According to hybrid DFT (HSE06), monoclinic IrBiO₄ (P2₁/c) (remark: doubtful: it includes the strain energy of another functional's geometry) has a ΔHf of -0.75 eV per atom.
According to RPA@r2SCAN, SrCaTi2F12 (R-3m) has a ΔHf of -3.70 eV per atom.
At the DFT (LDA) level, a 2D sheet of tolbachite (copper(II) chloride) (3 layers) shows an electron affinity χ of 6.58 eV.
According to rev-vdW-DF2, the (100) surface of D022 NbAl3 (I4/mmm) (7.6 Å film) has a vacuum work function of 4.53 eV.
At the SG4 level, a neutral vacancy on the Pt sublattice (VPt) in cubic MgPt₆Pd (Fm3̄m) (32-atom cell) shows an electronic DOS in a window of about ±0.4 eV centered on the Fermi energy of 1.038 states/eV per atom.
According to DFT (LDA), orthorhombic Cs₄Na₂Li₂Te₃Se (Fmm2) has a ΔHf of -1.09 eV per atom.
According to SevenNet-l3i5 (machine-learned potential), a substitutional Ni impurity at the Hf site (NiHf) in AlB2-type hafnium diboride (1 in 8) (remark: doubtful) has an energy of substitution of 3.95 eV.
At the SCAN+rVV10 level, the (110) surface of tetragonal Au₄Al₃ (I4/mmm) (9.8 Å film) shows a vacuum work function of 4.90 eV.
At the PBEsol+DMFT level, the (11-20) surface of Ti2CoNi2Si4 (P3m1) (3.8 Å film) shows a largest persistent d-electron local moment in the paramagnet of 0.311 Bohr magnetons, a maximum instantaneous local moment of a d shell of 1.632 Bohr magnetons and a quasiparticle mass renormalisation of 1.210.
According to hybrid DFT (HSE06), the (110) surface of tetragonal MgVRu₂ (P4/mmm) (4.2 Å film) has an electronic DOS in a window of about ±0.2 eV centered on the Fermi energy of 0.614 states/eV per atom.
According to SevenNet-0 (machine-learned potential), monoclinic Nb₃VO₈ (C2/m) has a G_VRH of 22.37 GPa, a Young's modulus (Voigt–Reuss–Hill average) of 59.74 GPa, a highest zone-center phonon frequency of the computed cell of 792.9 cm⁻¹, a Poisson's ratio from the Hill-averaged bulk and shear moduli of 0.335, a polycrystalline longitudinal elastic wave velocity vl of 4.560 km s⁻¹ and a polycrystalline shear wave velocity of 2.271 km s⁻¹.
According to DFT-PBEsol, a substitutional Re impurity at the Ru site (ReRu) in B2 ruthenium aluminide (Pm3̄m) (1 in 16) has an electronic DOS in a window of about ±0.4 eV centered on the Fermi energy of 0.724 states/eV per atom.
According to hybrid DFT (HSE06), a neutral vacancy on the Ni sublattice (v_{Ni}) in monoclinic Ni₂VPO₇ (Cm) (33-atom cell, from the pure elements) has a formation energy E_f of 5.71 eV.
According to DFT (r2SCAN), monoclinic Hf₂Zr₂VN₅ (C2/m) has an electronic DOS in a window of about ±0.2 eV centered on the Fermi energy of 0.326 states/eV per atom, a DOS spin polarization near EF of 7.68 % and a largest on-site spin moment of 1.773 Bohr magnetons.
At the DFT (r2SCAN) level, a substitutional Hf impurity at the Zr site (HfZr) (14-fold site) in orthorhombic Zr₃AlN (Cmcm) (1 in 18) shows an electronic DOS in a window of about ±0.4 eV centered on the Fermi energy of 0.542 states/eV per atom.
According to MS0, Ti3MoAl2 (P-3m1) (remark: doubtful: it includes the strain energy of another functional's geometry) has a ΔHf of -0.40 eV per atom.
According to DFT-PBEsol, tetragonal HfZr₂TiN₄ (P4mm) has an electronic DOS in a window of about ±0.2 eV centered on the Fermi energy of 0.357 states/eV per atom, a G_VRH of 166.6 GPa, a Young's modulus (Voigt–Reuss–Hill average) of 415.5 GPa, an elastic stiffness coefficient c11 of 485.2 GPa, an elastic stiffness coefficient c12 of 222.7 GPa and an elastic stiffness coefficient c13 of 113.3 GPa.
At the DFT-PBEsol level, a neutral Lu interstitial in La2YLuO6 (R3) (30-atom cell, from the pure elements) (remark: doubtful: the cell, or its vacuum, may be too small for this result) shows a formation energy E_f of 2.92 eV.
According to DFT-PBEsol, orthorhombic Sc₅Sb₃AsS (Imm2) has a ΔHf of -1.22 eV per atom.
At the hybrid DFT (HSE06) level, Mo substituting for Sr (12-fold site) in Ruddlesden–Popper Sr3Ti2O7 (I4/mmm) (16.7% Mo) (remark: doubtful: the result may have an error that comes from the set-up or the analysis) shows a mean dopant-site bond length (CN = 12) of 2.696 angstrom.
According to MACE-MPA-0 (machine-learned potential), a neutral vacancy on the Al sublattice (VAl) (site 2 of 3) in trigonal CuAl₅ (P3̄m1) (24-atom cell, Cu-rich) has a formation energy E_f of 0.70 eV.
At the r2SCAN+D3(BJ) level, Pb substituting for Si in SiS2 (P21/c) (1 in 12) shows a lattice parameter along the a axis of 6.217 angstrom, a cell parameter along the b axis of 7.903 angstrom, a lattice parameter c of 5.904 angstrom, a mean dopant-site bond length (CN = 4) of 2.497 angstrom and a change in average atomic volume of 3.006 %.
At the SG4 level, orthorhombic ZrTaNi₄Si₄ (Cmmm) shows an incompressibility of 202 GPa.
According to HISS, tetragonal Ti₂Ag₃ (I4/mmm) has a calculated energy band gap of 0.00 eV.